surface reaction Ta(CH$_3$OH)(CH$_3$O)$_4$(NH$_2$)* → Ta(CH$_3$O)$_4$(NH$_2$)* + CH$_3$OH* on the N termination of ε-phase TaN(10$\bar{1}$1) / r2SCAN+rVV10//rev-vdW-DF2 (remark: this method puts whole depositions too far uphill; a bond is so stretched that an adsorbate may be little more than its pieces) / reaction energy (each species adsorbed separately) -1.38 eV
(100) HfF$_4$, ligand transfer F* + Al(CH3)3 → CH3* + AlF(CH3)2, which hands CH3 to a top Hf atom (originally bonded to 6 F; already with 2 CH3 in place of as many F), 1.52 nm² surface cell / RPBE//r2SCAN+rVV10 (remark: not checked against measurements; the ligand ends on another atom; the product has a lower form) / reaction energy (from the separated reactants to the separated products) 1.19 eV
dissociation of adsorbed SiBr$_3$N(CH$_3$)$_2$ into SiBr$_2$N(CH$_3$)$_2$* and Br* on Si-terminated Mo$_5$Si$_3$(110) / rev-vdW-DF2 (remark: not checked against measurements) / reaction energy (each species adsorbed separately) -1.89 eV
the reaction cyclo[CH(O)CH2CH2CHCHCH2CH2CH]* + O* → cyclo[C(O)CH2CH2CHCHCH2CH2CH]* + OH* on Pt(111) / RPBE//rev-vdW-DF2 (remark: not checked against measurements) / reaction energy (each species adsorbed separately) -1.05 eV
the reaction CCHCO* → CHC* + CO* on Ir(100) / optB88-vdW//rev-vdW-DF2 (remark: not checked against measurements) / reaction energy (each species adsorbed separately) -1.26 eV
(101) surface of α-cristobalite SiO$_2$ with 4.9 Q³ silanols per nm², reaction Sn-O-H* + Ti(OMe)4 → Sn-O-Ti(OMe)3* + MeOH (next cycle's ligand exchange; following O-H* + SnCl4 → O-SnCl3* + HCl and then O-SnCl3* + H2O → O-SnCl2(OH)* + HCl and then O-SnCl2(OH)* + H2O → O-SnCl(OH)2* + HCl and then O-SnCl(OH)2* + H2O → O-Sn(OH)3* + HCl; the grafted Sn is bonded to one O and one OH of the surface), 1.63 nm² supercell / HSE06-D3(BJ)//r2SCAN+rVV10 with a ωB97M-V cluster correction (remark: not checked against measurements; other bonds change too; the starting surface has a lower form) / reaction energy (from the separated reactants to the separated products) -0.49 eV / reaction energy (from the separated reactants to the adsorbed products, before desorption) -1.54 eV / desorption energy of the gaseous product 1.05 eV
reaction Mo(CH3NCH2)(N(CH3)2)3* → Mo(N(CH3)2)3* + CH3NCH2* on Mo/Si-terminated tetragonal MoSi2(110) / r2SCAN+rVV10//rev-vdW-DF2 (remark: this method puts whole depositions too far uphill) / reaction energy (each species adsorbed separately) -0.99 eV
reaction Ni(dmap)2* → Ni(CH3N(CH3)CH2C(CH3)O)(dmap)* + H* on Ni(111), dmap: 1-dimethylamino-2-propoxide / optB88-vdW//rev-vdW-DF2 (remark: this method puts whole depositions too far uphill) / reaction energy (each species adsorbed separately) -0.31 eV
reaction Zr(CH3O)(MeCp)(CH3)* → Zr(MeCp)(CH3)* + CH3O* on Si-terminated ZrSi2(021) (axes c < a < b) / optB88-vdW//rev-vdW-DF2 (remark: this method puts whole depositions too far uphill) / reaction energy (each species adsorbed separately) -0.16 eV
fluorinated β-Ga2O3(010), with 11.6 F per nm², ligand transfer F* + SiBr(CH3)3 → Br* + SiF(CH3)3, which hands Br to a top Ga atom (originally bonded to 3 F and 2 O), 1.37 nm² cell / RPBE//r2SCAN+rVV10 (remark: not checked against measurements; the ligand ends on another atom; the surface is metastable, as it has a lower form) / reaction energy (from the separated reactants to the separated products) -0.69 eV / desorption energy of the gaseous product -0.56 eV
otherwise bare InN(10$\bar{1}$0), reaction Cl* + H* → HCl(g) (recombinative desorption) at two top atoms that face each other across a trough (In-Cl and N-H), 1.61 nm² surface cell / rev-vdW-DF2//r2SCAN+rVV10 (remark: not checked against measurements) / reaction energy (to the separated products) 2.84 eV
the reaction Zr(cyclo[C(CH2)CHCHCHCH])* → Zr* + cyclo[C(CH2)CHCHCHCH]* on Al-terminated D023-ZrAl3(110) / rev-vdW-DF2 (remark: this method puts whole depositions too far uphill) / reaction energy (each species adsorbed separately) 1.98 eV
the reaction (CH3)3CNH2* → (CH3)3CNH* + H* on Hf/N-terminated HfN(100) / RPBE//rev-vdW-DF2 (remark: not checked against measurements) / reaction energy (each species adsorbed separately) -0.60 eV
vitreous Al$_2$SiO$_5$, reaction Al-O + NH3 → Al-NH2 + H-O of one molecule with one Al-O bond, one representative bond, d(Al–O) = 1.8 Å, forming ∠Al–O–Al = 123° and 127°, attacked Al bound to 4 O, leaving O to 3 Al / rev-vdW-DF2 on r2SCAN+rVV10 geometries (remark: the same calculation in r2SCAN+rVV10 missed its lab check on reaction energies; a learned potential made the glass; other bonds change too; the search is unsure in glasses with a metal; the attacked bond doesn't fully break) / reaction energy (from the free gas and the empty glass, negative if favourable) 2.33 eV
vitreous La$_2$O$_3$, reaction La-O + HCl → La-Cl + H-O of one molecule with one La-O bond, minimum over the sampled bonds of this type / r2SCAN on r2SCAN+rVV10 geometries (remark: the same calculation in r2SCAN+rVV10 missed its lab check on reaction energies; a learned potential made the glass; the search is unsure in glasses with a metal; the attacked bond doesn't fully break) / reaction energy (from the free gas and the empty glass, negative if favourable) -2.55 eV
the reaction CHNH* → CNH* + H* on Al-terminated Ni2Al3(10-11) / optB88-vdW//rev-vdW-DF2 (remark: not checked against measurements) / reaction energy (each species adsorbed separately) 0.84 eV